DFT results

When the reaction O-B(NMe2)2* + H2O → O-B(NMe2)(OH)* + HNMe2 (co-reactant's ligand exchange; following O-H* + B(NMe2)3 → O-B(NMe2)2* + HNMe2; the grafted B is bonded to one O of the surface) on SiO2(101) (α-cristobalite, 4.9 single silanols/nm²) (1.63 nm² cell) is calculated with r2SCAN+rVV10, the TS bond length of the new B-O bond is 2.26 Å, the TS bond length of the new H-O bond is 1.28 Å, the TS bond length of the new H-N bond is 1.06 Å, the transition-state O-H bond length, shorter of the two bonds broken is 1.14 Å, the interatomic O-H distance at the TS for the longer of two bonds that break is 1.71 Å and the saddle-point distance R(B···N) of the bond broken in the reaction is 1.57 Å.